DFT results

tetragonal RaAuTeF [P4/nmm]
functional: HSE06 hybrid DFT
ΔE_f: -2.0 eV per atom

orthorhombic Au₄Al₃ [Immm], on the lattice of Pd4Al3
functional: DFT (PBEsol)
minimum optical phonon frequency ω_min at the Γ point (imaginary modes negative): 51.88 1/cm

orthorhombic Sr₂Mg₂PdPtSi₄ [C222], +0.75% biaxial strain in the (100) plane
functional: PET-OMat-S (machine-learned potential)
remark: without LO-TO splitting
highest phonon wavenumber at q = 0 (without LO–TO splitting): 370 1/cm

hexagonal Sc₆RuP₂ [P6̄2m]
functional: r2SCAN meta-GGA
unit-cell edge length a: 7.194 Å
c-axis length: 3.863 Å
ρ: 4.151 g/cm^3
mean nearest-neighbour distance: 2.754 Å

trigonal YLaAl₂Si₂ [P3̄m1], on the lattice of CaLaAl2Si2
functional: r2SCAN meta-GGA
ρ(300 K): 29 μΩ cm

triclinic SnZr₂Se₃S₃ [P1]
functional: TASK
hole conductivity effective mass (directional harmonic mean): 0.729 m0

tetragonal Rb₂SrSnS₄ [I4̄2m]
functional: DFT (PBEsol)
computed band-gap energy: 2.4 eV

tetragonal Co₂Ni₄AlGe₅ [I4/mmm]
functional: optB88-vdW
computed band-gap energy: 0.0 eV

CoPdNi4 [P3m1], -1.2% uniaxial strain along [11-20]
functional: HSE06 hybrid DFT
remark: doubtful: the cell isn't fully relaxed
atomic volume: 12 A^3/atom

ReAlSn [I4mm]
functional: SevenNet-0 (machine-learned potential)
atomic volume: 17 A^3/atom

tetragonal Pb₃ZnS₄ [P4/mmm]
functional: HSE06 hybrid DFT
c13: 16.83 GPa
c33: 94.97 GPa
c44: 14.02 GPa
ν_H: 0.278
longitudinal acoustic velocity (polycrystalline average): 3.466 km s⁻¹
transverse elastic wave velocity in the polycrystal: 1.922 km s⁻¹

trigonal Zn₈Te₇S [P3m1]
functional: r2SCAN meta-GGA
ρ: 5.498 g/cm^3
mean nearest-neighbour distance: 2.549 Å
unit-cell edge length a: 8.503 Å
c-axis length: 6.987 Å
average distance between S and its 4 nearest neighbours: 2.401 Å
average distance between Te and its 4 nearest neighbours: 2.642 Å

CuBaF3 [Pm-3m]
functional: PET-MAD-S 1.6 (machine-learned potential)
minimum optical phonon frequency ω_min at the Γ point (imaginary modes negative): -58.57 1/cm

tetragonal CuIn₂AsS₂ [I4̄m2]
functional: vdW-DF2
atomic volume: 27 A^3/atom

tetragonal HfVGe [P4/nmm]
functional: DFT (PBEsol)
phonon contribution to the basal-plane electrical resistivity at 300 K: 12.65 μΩ cm
phonon-limited resistivity along the c axis at 300 K: 30.96 μΩ cm
electron-phonon coupling constant λ: 0.187
electron MFP at 300 K: 10.99 nm

cubic TiRh₇ [Fm3̄m], +1% biaxial strain in the (001) plane
functional: HSE06 hybrid DFT
density of states within about 0.2 eV of the Fermi energy: 0.826 states/eV per atom
strain energy: 3.742 meV atom⁻¹
mean biaxial stress (tension positive): 4.269 GPa